Computed values

- rhombohedral InLa₉Ge₃S₂₁ (R3, rhombohedral): r2SCAN atomic volume 24 Å^3/atom
- monoclinic C₁₀H₁₃Cl₃CoN₄ (Cc, monoclinic): r²SCAN+rVV10 atomic volume 11 Å^3/atom
- rhombohedral Ni₇Yb₂ (R3̄m, rhombohedral): r2SCAN atomic volume 14 Å^3/atom
- tetragonal AlCu₂MgLa (I4̄m2, tetragonal): r2SCAN atomic volume 20 Å^3/atom
- tetragonal Al₄Fe₃Mn (P4/mmm, tetragonal): r2SCAN atomic volume 13 Å^3/atom
- rhombohedral AlCu₂IrSc₄ (R3̄m, rhombohedral): r2SCAN atomic volume 18 Å^3/atom
- orthorhombic ordered Sr₀.₅Ca₁.₅Ge (Pmc2₁, orthorhombic): r2SCAN atomic volume 29 Å^3/atom
- Ba2PbAs2O6 (R-3m): r2SCAN atomic volume 17 Å^3/atom
- orthorhombic Au₂BaSiSe₄ (I222, orthorhombic): r²SCAN+rVV10 atomic volume 27 Å^3/atom
- NiScF6 (R-3): r²SCAN+U atomic volume 13 Å^3/atom
- trigonal NpScHgO₆ (P312, trigonal): r2SCAN atomic volume 14 Å^3/atom
- tetragonal ordered Mg₀.₅Zn₀.₅Sn (P4/mmm, tetragonal): r2SCAN atomic volume 22 Å^3/atom
- tetragonal Zn₂Cu₄MgSc (P4/mmm, tetragonal): r2SCAN atomic volume 14 Å^3/atom
- tetragonal Pt₄NiSr₂Ge₃ (P4̄m2, tetragonal): r2SCAN atomic volume 19 Å^3/atom
- triclinic C₁₂H₉BrN₄O (P1̄, triclinic): r²SCAN+rVV10 atomic volume 10 Å^3/atom
- orthorhombic Hg₂CsF₈ (Immm, orthorhombic): r2SCAN atomic volume 20 Å^3/atom
- CaBi2Se4 (Cmcm): r²SCAN+rVV10 atomic volume 28 Å^3/atom
- monoclinic UTh₂Ba₃N₆ (C2/m, monoclinic): r2SCAN atomic volume 19 Å^3/atom
- Sm2(SeO3)3 (P-1): r2SCAN atomic volume 15 Å^3/atom
- orthorhombic NpCeS₃ (Pnma, orthorhombic): r2SCAN atomic volume 24 Å^3/atom
- orthorhombic RhScO₃ (Cmcm, orthorhombic): r2SCAN atomic volume 10 Å^3/atom
- Cu3ZnCo4O12 (Im-3): r²SCAN+U atomic volume 9 Å^3/atom
- SrLa2Au3 (P4/mmm): r2SCAN atomic volume 27 Å^3/atom
- rhombohedral InPb₄Sb₃O₁₃ (R3m, rhombohedral): r2SCAN atomic volume 14 Å^3/atom